Calculations on a Mg–Cd defect pair (Mg_Ga–Cd_Ga) in gallium phosphide (charge -1, spin 1/2, about Cs symmetry, nucleus: Mg with 4 P at 2.45 to 2.49 Å, part of the defect, 2.49 Å from the atom with the most spin) with HSE06 (remark: the isotropic part lacks core polarization) yield a smallest-magnitude principal value of the ²⁵Mg hyperfine tensor of 0.71 MHz, an intermediate-magnitude principal value of the ²⁵Mg hyperfine tensor of 3.54 MHz and a magnesium-25 hyperfine interaction along the principal axis of strongest coupling of 3.56 MHz. With LC-ωPBE-D3(BJ)/SMD//B3LYP-D4, we obtain for OH⁻-mediated Ge–Si bond scission in the SiGe model cluster GeH2(SiH3)-SiH3 in water (4 further explicit waters, etchant at 1 mol/L, direct path with no adduct) (remark: this method missed its lab check; no saddle was found, so a constrained structure stands in for it) a G_rel(TS1) for Ge-O formation, Ge-Si scission and H transfer (T = 25 °C, separated reactants = 0) of 131.1 kJ/mol. Calculations on an extra He atom in amorphous TaN (mean over cells, at the most stable site) with r²SCAN (remark: a learned potential made the glass) yield a shortest He–host distance of 2.30 Å and a nearest-neighbour count of He of 13.7. With r²SCAN, we obtain for a La–C defect pair (La_Zr–C_O) in baddeleyite (zirconia) (charge -1, at a 4-fold site of O, C1 symmetry, atom: the defect's C, with 1 O, 3 Zr and 1 La as neighbours) a largest wavenumber from the one-atom partial Hessian (rest of the lattice frozen) of 817 cm^-1, a second-highest vibrational wavenumber from the single-atom partial Hessian (all other atoms frozen) of 629 cm^-1 and an Einstein wavenumber along the softest principal axis (all other atoms fixed) of 507 cm^-1. With HISS + one-dimensional multiphonon theory with HSE06 coupling, we obtain for a Mo interstitial (Mo_i) in corundum (alumina) (net spin 1 μB at charge -1 and 0 μB at charge -2) (remark: one charge is never the lowest (negative U); such values missed their lab check badly, and real capture can be far faster) an electron capture cross section by direct multiphonon emission at 300 K for the defect in charge state -1 of 1.1e-18 cm². Calculations on the reaction Ni(CH2CHCH2)(Cp)* + H* → Ni(Cp)* + CH3CHCH2* on Si-terminated NiSi2(111) precovered with 5.2 H per nm² (1.15 nm² cell) with r²SCAN+rVV10//rev-vdW-DF2 (remark: the same calculation in rev-vdW-DF2 missed its lab check on clean surfaces' barriers; the barrier may be too high, as the path starts above the reactants' lowest state; a lower path, on which other bonds change too, may exist; the path may rise further; only an estimate, as no saddle converged) yield an activation barrier with respect to the separately adsorbed reactants of 2.03 eV. Calculations on a single Fe adatom on the Zr(0001) surface with transition-state theory on RPBE with PBEsol's prefactor (remark: the same calculation in r2SCAN+rVV10 missed its lab check on barriers; the adatom is metastable, as it's lower once it enters or rearranges the surface; functionals disagree on its spin; the slab's magnetism may be an artefact) yield a k_hop per path along the easiest direction (T = 25 °C) of 4.2e+08 s⁻¹, a k_hop per path along the easiest direction (T = 100 °C) of 2.6e+09 s⁻¹, a k_hop per path along the easiest direction (T = 250 °C) of 2e+10 s⁻¹ and a k_hop per path along the easiest direction (T = 400 °C) of 6.2e+10 s⁻¹. With PBEsol ΔSCF on r²SCAN+rVV10 geometries, we obtain for a Mg atom (bonded to 6 C, and to O of the surface) of intact adsorbed MgCp2 on dehydrated amorphous SiO2 with strained, exposed Si sites and 1.4 free OH/nm² (coverage 0.69 per nm²) (remark: its lab check passed, but had no case like this; one small patch, and a learned potential made the glass; the surface is metastable, as it has a lower form; partly dissociated, with a bond stretched by over 18%; its calibration, in a metal, may not carry over; at best metastable, as a reacted form is lower) a BE(Mg 2p3/2) relative to E_vac of the surface prior to adsorption (single-line experimental calibration) of 57.07 eV. With GGA-PBEsol, we obtain for HfO2 (polar orthorhombic, No. 29) doped with Y and P on 3.12% and 3.12% of the cation sites respectively (stress-free, one quasi-random Hf30YPO64 cell, uniform polarization reversal with the polar and spacer layers swapping roles) (remark: not checked against measurements; another path to the same state is lower) a polarisation switching barrier of 89.4 meV per formula unit. With HSE06 on r²SCAN geometries, we obtain for Zn2SnO4 (P4122) with Ta on 25% of the Sn sites (3.1×10²¹ cm⁻³) (periodic array of neutral dopants, at the undoped r2SCAN lattice, no spin-orbit coupling) (remark: not checked against measurements; the mass is rough, as the band is strongly mixed) a carrier group velocity at the Fermi surface divided by that of the pristine host band, corrected for the array's zone folding of 0.85. Calculations on molybdenum disilicide in I4/mmm (0.2 at.% excess Mo) with RPBE + dilute-defect thermodynamics (remark: the same calculation in r2SCAN missed its lab check on diffusion in compounds; a lower path may exist; may not be converged with the cell's size) yield a Q_eff (Mo vacancy, ∥ c, 300 °C), formation plus migration of 11.63 eV, an apparent c-axis diffusion activation energy at 300 °C, Mo antisite–vacancy complex mechanism, formation plus migration of 2.92 eV, an apparent c-axis diffusion activation energy at 300 °C, Si antisite–vacancy complex mechanism, formation plus migration of 17.83 eV, a Q_eff for c-axis diffusion via divacancies at 300 °C, E_f + Em of 9.44 eV, an apparent activation energy for diffusion parallel to c by the Mo interstitial mechanism at 300 °C, formation and migration energies combined of 7.99 eV and an apparent activation energy for diffusion parallel to c by the Si interstitial mechanism at 300 °C, formation and migration energies combined of 8.58 eV. With r²SCAN+rVV10, we obtain for wurtzite-type AlN with indium substituted on 8.33% and gadolinium on 8.33% of the cation sites (stress-free, one quasi-random Al40In4Gd4N48 cell, uniform polarization reversal through the layered hexagonal structure) (remark: this method missed its lab check; real films switch at far lower fields) an Ec (intrinsic, max. path slope, forward) of 32.5 MV/cm and an Ec (intrinsic, max. path slope, backward) of 31.7 MV/cm.